Computed values

symmetric Σ57 (558) tilt boundary about [1-10] in bcc-Mo by PBEsol (remark: not checked against measurements) -> work of separation 5.02 J/m²
Σ15 (5-12)[11-2] symmetric tilt grain boundary in fcc Cu by r²SCAN (remark: not checked against measurements) -> work of separation 2.85 J/m²